| Formula | Space group | Case | Functional | Remark | Result |
|---|---|---|---|---|---|
| Ru(0001) (clean surface) | - | reaction [C2H3O2]* + HfCp(NMe2)3 → NMe2* + [C2H3O2]Hf(C5H5)(NMe2)2* (HfCp(NMe2)3 = (cyclopentadienyl)tris(dimethylamido)hafnium) at a full inhibitor layer of acetic acid (bound by AcOH → C2H3O2* + ½ H2; 7.6 per nm²), less one molecule per cell,, A = 1.57 nm², P = 10 Pa | transition-state theory on rev-vdW-DF2//r2SCAN+rVV10 | not checked against measurements; from a constrained structure, not a true saddle; the final products' energy is unknown; with estimated vibrations | base-10 logarithm of the per-site net rate in s⁻¹ at 150 °C, assuming no competing reactions -49.4; base-10 logarithm of the per-site net rate in s⁻¹ at 250 °C, assuming no competing reactions -41.3; base-10 logarithm of the per-site net rate in s⁻¹ at 350 °C, assuming no competing reactions -35.8 |
| alpha-quartz SiO2 | P3221 | Ga on Si's site next to interstitial H, net spin 1 μB at charge +1 and 0 μB at charge 0 | DD-r2SCAN | - | configuration-coordinate difference ΔQ between the q = +1 and q = 0 equilibrium geometries 2.45 amu^½ Å; maximum atomic displacement between charge states +1 and 0 0.21 angstrom |
| InGaZnO₄ in the amorphous phase | - | Zn atom (bonded to 4 O at 1.87 to 2.04 Å), defect-free, melt-quenched sample 7 | HSE06 on r2SCAN geometries | such values missed their lab check; a learned potential made the glass | ⁶⁷Zn C_Q -25.2 MHz |
| Cl at the Σ13(510)[001] symmetric tilt GB in bcc Mo | - | sitting substitutionally on Mo positions, solute excess counted as 3.95 solute atoms per nm² | LAK + Landauer transport | the same calculation in r2SCAN missed its lab check on pure metals' clean boundaries; may not be converged | excess specific resistance relative to the clean boundary 0.7 fΩ m²; resistance-area product 1.32 fΩ m²; mean electron reflection probability 61.3 %; Landauer conductance divided by cross-sectional area 0.4625 ×10¹⁵ S/m² |
| wurtzite aluminium nitride | - | cadmium substitutional on aluminum, μ_tot(q = +1) = 2 μB, μ_tot(q = 0) = 1 μB | HISS | such values missed their lab check | photoluminescence linewidth at 0 K for recombination of a conduction-band electron with the defect in charge state +1 0.50 eV |
| amorphous HfO₂ surface with OH at an areal density of 6.7 nm⁻² | - | F atom (bonded to C; one of 3 alike) of intact adsorbed CF3COOH, adsorbate coverage of 0.84 per nm² | PBEsol ΔSCF on r2SCAN+rVV10 geometries | its lab check passed, but had no case like this; one small patch, and a learned potential made the glass; at best metastable, as a reacted form is lower; a bond of the surface opens | F 1s core-electron binding energy (CEBE) from the adsorbate-free substrate's vacuum level on a scale anchored to one measured line 692.50 eV |
| Co(0001) (clean surface) | - | H2 adsorbed on a full inhibitor layer of bis(dimethylamino)dimethylsilane (bound by SiMe2(NMe2)2 → SiC6H17N2* + ½ H2; 0.7 per nm²), supercell area of 1.47 nm² | r2SCAN+rVV10 | includes a rearrangement of the surface | change in the cell's dipole moment on adsorption (positive if its positive end points outward) -0.13 e Å; adsorption-induced work function change 0.16 eV; ZPE correction to E_ads 0.10 eV; entropy change on adsorption (harmonic approximation, 250 °C, 1 bar) -114 J/(mol K) |
| BMe3 adsorbed on Si(100)-(2×1), with one H on each dimer atom | - | coverage 0.85 per nm², intact | r2SCAN+rVV10 | - | Q_Bader(adsorbate), net -0.02 e; shift in the local vacuum level above the surface upon adsorption -0.04 eV |